{"formula": "Ge at the coincidence interface of Mo(110) with Si-terminated 3C-SiC(111)", "case": "one solute atom per 0.84 nm², matched at 6:5 surface cells, rotated by 19.5°, SiC strained by 2.3% and 0.2%", "xc": "r2SCAN meta-GGA", "remark": "not checked against measurements; an idealized interface, with no sites tried inside the SiC", "surface segregation energy E_seg^surf relative to substitution in bulk Mo, solute on the Mo fracture surface (negative if bound) [eV]": -2.05}
{"formula": "Mg at the Σ19 (116)[1-10] symmetric tilt grain boundary in bcc Mo", "case": "A = 0.61 nm² per solute", "xc": "r2SCAN meta-GGA", "remark": "not checked against measurements", "E(solute at its most stable site on either fracture surface) − E(solute on a substitutional site in bulk Mo) [eV]": -2.29}